[MACE-MPA-0 (machine-learned potential)] copper, -2.4% biaxial strain in the (001) plane, other dimensions held: energy difference ΔE with respect to the unstrained lattice = 12.59 meV per atom, mean biaxial stress (tension positive) = -7.398 GPa
[PBEsol] cubic CdFe2V (Fm-3m, No. 225) (remark: doubtful): ρ = 8.909 g/cm³, average distance from each atom to its closest neighbor = 2.553 Å, unit-cell edge length a = 5.897 Å, mean distance d_avg of the 8 nearest atoms from the Cd site = 2.553 Å